First-principles data

compound  symmetry  case  method  remark  result
Cs3TaSe4  I-42m  -  GLLB-SC  -  electron effective mass 1.39 m_e
AgCuZnSiS4  I-4  -  PET-OMAD-S+D3(BJ) (machine-learned potential)  -  volume 18.3 Å³/atom
TaMoNiAl  F-43m  -  SOGGA  -  bulk modulus 203 GPa
cubic PbFeCaSrO₆  F4̄3m  -  BEEF-vdW  -  magnetic moment 0.36 μB/atom
cubic TiCd₆O₈  Fm3̄m  pressure: 6 GPa  HSE06  -  lattice constant a 9.205 Å; density 7.241 g/cm³; mean distance to the nearest neighbour 2.151 Å; shortest distance from Cd to its first shell of neighbours 2.301 Å; longest distance from Cd to its first shell of neighbours 2.324 Å; change in volume -3.962 %
tetragonal AlAuZn₂  P4/mmm  at the lattice parameters of Ag₂AuAl  PBEsol  doubtful  mean Fermi velocity 10.75 10⁵ m/s
monoclinic Zr₃HfSn₄S₁₂  Pm  -  HSE06  -  formation energy -1.23 eV/atom
Pt7In3  C2/m  +1.6% uniaxial strain along [010]  r2SCAN-L  -  density of states within about 0.2 eV of the Fermi level 0.526 states/eV per atom
tetragonal RuCr₈  I4/mmm  -  MACE-MPA-0 (machine-learned potential)  -  lowest optical phonon at the zone centre (negative if imaginary) 129.1 cm⁻¹
tetragonal WO₃  P4̄2₁m  biaxially strained by +1% in the (110) plane  PBEsol  doubtful  hole mass (harmonic mean over directions) 1.670 m_e
Ca2Ni4AgSb3  P-4m2  -  HISS  -  volume 18.9 Å³/atom
orthorhombic FeMn  Cmmm  (010) in-plane biaxial strain of +2.4%, no out-of-plane cell relaxation  PBEsol  doubtful  magnetic moment 0.00 μB/atom
tetragonal Sn₂Ag₃Co₃  P4̄m2  -  PBEsol  -  volume 14.9 Å³/atom
tetragonal RhFeTi₄  P4/mmm  -  SevenNet-0 (machine-learned potential)  -  elastic constant C44 32.72 GPa; Poisson's ratio (Hill average) 0.405; longitudinal speed of sound in a polycrystal 5.647 km/s; transverse speed of sound in a polycrystal 2.261 km/s; elastic Debye temperature 309.4 K
rhombohedral Hg₅SSeTe₃  R3m  (0001) in-plane biaxial strain of +1.6%, no out-of-plane cell relaxation  SOGGA  -  energy relative to the unstrained cell 5.028 meV/atom; mean in-plane stress, positive in tension 1.584 GPa
Hf2VTiO8  C222  -  PET-OMat-S (machine-learned potential)  -  lowest optical phonon at the zone centre (negative if imaginary) -388.6 cm⁻¹